Computed values

ωB97M-V//r²SCAN+rVV10 gives the reaction Hf(NO3)4 → Hf(NO3)3* + NO3* at a full inhibitor layer of acetic acid (bound by AcOH + OH* → C2H3O2* + H2O; 6.7 per nm²), less one molecule per cell, on a-HfO2 slab with 6.7 surface OH per nm² (1.19 nm² cell) (remark: not checked against measurements; one patch of a glass that a learned potential made) a reaction energy (from the separated reactants to the adsorbed products) of -1.00 eV.

optB88-vdW//r²SCAN+rVV10 predicts that the reaction Mn(iPr-amd)2 → Mn(iPr-amd)* + iPr-amd* (Mn(iPr-amd)2 = bis(N,N'-diisopropylacetamidinato)manganese) at a full inhibitor layer of aniline (bound by aniline → C6H6N* + ½ H2; 4.5 per nm²), less one molecule per cell, on clean TiN (100) facet (1.78 nm² cell) (remark: not checked against measurements; a surface atom is drawn up, over an unknown barrier; the top may be a constrained point on the way into the layer) has a transition-state energy (relative to the separated reactants) of 3.54 eV and a shift of the transition-state energy by the inhibitor (inhibited less uninhibited surface, each at its best site) of 5.21 eV.

transition-state theory on optB88-vdW//r²SCAN+rVV10 gives the reaction Hf(MeCp)2Me2 → Hf(MeCp)Me2* + MeCp* (Hf(MeCp)2Me2 = dimethylbis(methylcyclopentadienyl)hafnium) at a full inhibitor layer of aniline (bound by aniline → C6H6N* + ½ H2; 2.7 per nm²) on clean tungsten (110) surface (1.48 nm² cell, gas at 10 Pa) (remark: not checked against measurements; from a constrained structure, not a true saddle; the final products' energy is unknown; the inhibitors move aside, over an unknown barrier; with estimated vibrations) a log10 of the net rate per site in s⁻¹, ignoring competing reactions (150 °C) of -61.6, a log10 of the net rate per site in s⁻¹, ignoring competing reactions (250 °C) of -50.4 and a log10 of the net rate per site in s⁻¹, ignoring competing reactions (350 °C) of -42.8.